Computed values

B3LYP-D4/C-PCM gives the first transition state in the aqueous cleavage of the Hf-O bond of Hf(OSiH3)2(OH)-OSiH3 (a cluster model of a silicate of Hf) by H2O2 (keeping its O-O bond) (3 further explicit waters, etchant at 1 mol/L, a path on which the metal first binds the new group; at this point: Hf-O forms and H transfer) a Hf-O distance (bond to the leaving group) of 2.067 Å, a magnitude of the imaginary frequency of 958 cm-1, a Hf-O distance (forming bond) of 2.407 Å and an angle between the forming bond and the bond to the leaving group of 79 degrees.